Simulation summary

Formula  Symmetry  Case  Theory  Result
BaCu2GeSe4  P3121  Cr at the Cu position  HSE06 hybrid DFT  E(0/+) - E_VBM 0.70 eV; E_CBM - E(0/+) 0.97 eV
Sr2Bi2O2S3  C2/m  N at the O position  HSE06 hybrid DFT  E(0/3+) - E_VBM 0.42 eV; E_CBM - E(0/3+) 1.66 eV; E(-/0) - E_VBM 0.47 eV; E_CBM - E(-/0) 1.61 eV